Calculated properties

rhombohedral Ni3RhGa4 in #146, (3-1-21) surface, no spin; r2SCAN meta-GGA; surface energy γ: 1.6 J/m²